Computed values

Q: What does binary-encounter-Bethe (BEB) theory on Hartree-Fock orbitals with an ωB97M-V threshold give for gaseous InCl(OtBu) (name: (tert-butoxo)chloroindium) (remark: not checked against measurements)?
A: The 70 eV total electron ionisation (EI) cross-section is 18.5 Å², the 100 eV total electron ionisation (EI) cross-section is 18.2 Å², the 200 eV total electron ionisation (EI) cross-section is 14.8 Å², the 500 eV total electron ionisation (EI) cross-section is 8.89 Å² and the 1000 eV total electron ionisation (EI) cross-section is 5.46 Å².

Task: estimate the binary-encounter-Bethe (BEB) theory on Hartree-Fock orbitals with an ωB97M-V threshold result for gaseous SiCl2(OMe2) (name: dichloro(dimethyl ether)silicon) (remark: not checked against measurements).
Answer: 70 eV total electron ionisation (EI) cross-section 16.4 Å², 100 eV total electron ionisation (EI) cross-section 15.8 Å², 200 eV total electron ionisation (EI) cross-section 12.4 Å², 500 eV total electron ionisation (EI) cross-section 7.19 Å² and 1000 eV total electron ionisation (EI) cross-section 4.33 Å²

Q: What does binary-encounter-Bethe (BEB) theory on Hartree-Fock orbitals with an ωB97M-V threshold give for gaseous InH3(NMe3) (name: trihydrido(trimethylamine)indium) (remark: not checked against measurements)?
A: The 70 eV total electron ionisation (EI) cross-section is 15.4 Å², the 100 eV total electron ionisation (EI) cross-section is 15.1 Å², the 200 eV total electron ionisation (EI) cross-section is 12.1 Å², the 500 eV total electron ionisation (EI) cross-section is 7.27 Å² and the 1000 eV total electron ionisation (EI) cross-section is 4.46 Å².

Task: estimate the binary-encounter-Bethe (BEB) theory on Hartree-Fock orbitals with an ωB97M-V threshold result for gaseous PH2(NMe2) (name: (dimethylamino)phosphine) (remark: not checked against measurements).
Answer: 70 eV total electron ionisation (EI) cross-section 11.9 Å², 100 eV total electron ionisation (EI) cross-section 11.5 Å², 200 eV total electron ionisation (EI) cross-section 8.99 Å², 500 eV total electron ionisation (EI) cross-section 5.20 Å² and 1000 eV total electron ionisation (EI) cross-section 3.13 Å²

Q: What does binary-encounter-Bethe (BEB) theory on Hartree-Fock orbitals with an ωB97M-V threshold give for gaseous SiMe(SiH3) (name: methyl(silyl)silicon) (remark: not checked against measurements)?
A: The 70 eV total electron ionisation (EI) cross-section is 11.4 Å², the 100 eV total electron ionisation (EI) cross-section is 10.5 Å², the 200 eV total electron ionisation (EI) cross-section is 7.73 Å², the 500 eV total electron ionisation (EI) cross-section is 4.28 Å² and the 1000 eV total electron ionisation (EI) cross-section is 2.53 Å².

Q: What does binary-encounter-Bethe (BEB) theory on Hartree-Fock orbitals with an ωB97M-V threshold give for gaseous 1,3-C4H6 (name: 1,3-butadiene) (remark: not checked against measurements)?
A: The 70 eV total electron ionisation (EI) cross-section is 9.44 Å², the 100 eV total electron ionisation (EI) cross-section is 9.17 Å², the 200 eV total electron ionisation (EI) cross-section is 7.24 Å², the 500 eV total electron ionisation (EI) cross-section is 4.22 Å² and the 1000 eV total electron ionisation (EI) cross-section is 2.55 Å².

Q: What does binary-encounter-Bethe (BEB) theory on Hartree-Fock orbitals with an ωB97M-V threshold give for gaseous Rh(O2CH)3 (name: tris(formato)rhodium) (remark: not checked against measurements; its ionization threshold is unsure; Hartree-Fock's electronic state may differ from DFT's)?
A: The 70 eV total electron ionisation (EI) cross-section is 16.1 Å², the 100 eV total electron ionisation (EI) cross-section is 16.8 Å², the 200 eV total electron ionisation (EI) cross-section is 14.8 Å², the 500 eV total electron ionisation (EI) cross-section is 9.45 Å² and the 1000 eV total electron ionisation (EI) cross-section is 5.92 Å².

Task: estimate the binary-encounter-Bethe (BEB) theory on Hartree-Fock orbitals with an ωB97M-V threshold result for gaseous InMe2(OiPr) (name: isopropoxodimethylindium) (remark: not checked against measurements).
Answer: 70 eV total electron ionisation (EI) cross-section 19.5 Å², 100 eV total electron ionisation (EI) cross-section 19.2 Å², 200 eV total electron ionisation (EI) cross-section 15.6 Å², 500 eV total electron ionisation (EI) cross-section 9.37 Å² and 1000 eV total electron ionisation (EI) cross-section 5.75 Å²

Task: estimate the binary-encounter-Bethe (BEB) theory on Hartree-Fock orbitals with an ωB97M-V threshold result for gaseous TiCpH3 (name: (cyclopentadienyl)trihydridotitanium) (remark: not checked against measurements; Hartree-Fock's electronic state may differ from DFT's).
Answer: 70 eV total electron ionisation (EI) cross-section 15.0 Å², 100 eV total electron ionisation (EI) cross-section 14.6 Å², 200 eV total electron ionisation (EI) cross-section 11.6 Å², 500 eV total electron ionisation (EI) cross-section 6.82 Å² and 1000 eV total electron ionisation (EI) cross-section 4.14 Å²

Task: estimate the binary-encounter-Bethe (BEB) theory on Hartree-Fock orbitals with an ωB97M-V threshold result for gaseous pyridazine (remark: not checked against measurements).
Answer: 70 eV total electron ionisation (EI) cross-section 11.2 Å², 100 eV total electron ionisation (EI) cross-section 11.1 Å², 200 eV total electron ionisation (EI) cross-section 8.99 Å², 500 eV total electron ionisation (EI) cross-section 5.37 Å² and 1000 eV total electron ionisation (EI) cross-section 3.28 Å²

Q: What does binary-encounter-Bethe (BEB) theory on Hartree-Fock orbitals with an ωB97M-V threshold give for gaseous SnMeF (name: fluoro(methyl)tin) (remark: not checked against measurements)?
A: The 70 eV total electron ionisation (EI) cross-section is 7.65 Å², the 100 eV total electron ionisation (EI) cross-section is 7.43 Å², the 200 eV total electron ionisation (EI) cross-section is 5.91 Å², the 500 eV total electron ionisation (EI) cross-section is 3.49 Å² and the 1000 eV total electron ionisation (EI) cross-section is 2.12 Å².

Task: estimate the binary-encounter-Bethe (BEB) theory on Hartree-Fock orbitals with an ωB97M-V threshold result for gaseous SnH3Ph (name: trihydrido(phenyl)tin) (remark: not checked against measurements).
Answer: 70 eV total electron ionisation (EI) cross-section 17.4 Å², 100 eV total electron ionisation (EI) cross-section 16.6 Å², 200 eV total electron ionisation (EI) cross-section 12.9 Å², 500 eV total electron ionisation (EI) cross-section 7.39 Å² and 1000 eV total electron ionisation (EI) cross-section 4.44 Å²

Q: What does binary-encounter-Bethe (BEB) theory on Hartree-Fock orbitals with an ωB97M-V threshold give for gaseous Hf(OMe)3(SMe) (name: (methanethiolato)trimethoxohafnium) (remark: not checked against measurements; Hartree-Fock's electronic state may differ from DFT's)?
A: The 70 eV total electron ionisation (EI) cross-section is 23.0 Å², the 100 eV total electron ionisation (EI) cross-section is 22.6 Å², the 200 eV total electron ionisation (EI) cross-section is 18.3 Å², the 500 eV total electron ionisation (EI) cross-section is 10.9 Å² and the 1000 eV total electron ionisation (EI) cross-section is 6.67 Å².

Task: estimate the binary-encounter-Bethe (BEB) theory on Hartree-Fock orbitals with an ωB97M-V threshold result for gaseous SiH(NHtBu) (name: (tert-butylamido)hydridosilicon) (remark: not checked against measurements).
Answer: 70 eV total electron ionisation (EI) cross-section 16.5 Å², 100 eV total electron ionisation (EI) cross-section 15.8 Å², 200 eV total electron ionisation (EI) cross-section 12.4 Å², 500 eV total electron ionisation (EI) cross-section 7.15 Å² and 1000 eV total electron ionisation (EI) cross-section 4.31 Å²

Q: What does binary-encounter-Bethe (BEB) theory on Hartree-Fock orbitals with an ωB97M-V threshold give for gaseous OsOCl3 (name: trichlorooxoosmium) (remark: not checked against measurements; Hartree-Fock's electronic state may differ from DFT's)?
A: The 70 eV total electron ionisation (EI) cross-section is 13.8 Å², the 100 eV total electron ionisation (EI) cross-section is 13.6 Å², the 200 eV total electron ionisation (EI) cross-section is 11.1 Å², the 500 eV total electron ionisation (EI) cross-section is 6.59 Å² and the 1000 eV total electron ionisation (EI) cross-section is 4.02 Å².

Q: What does binary-encounter-Bethe (BEB) theory on Hartree-Fock orbitals with an ωB97M-V threshold give for gaseous allyl (name: allyl radical) (remark: not checked against measurements)?
A: The 70 eV total electron ionisation (EI) cross-section is 7.40 Å², the 100 eV total electron ionisation (EI) cross-section is 7.19 Å², the 200 eV total electron ionisation (EI) cross-section is 5.67 Å², the 500 eV total electron ionisation (EI) cross-section is 3.30 Å² and the 1000 eV total electron ionisation (EI) cross-section is 2.00 Å².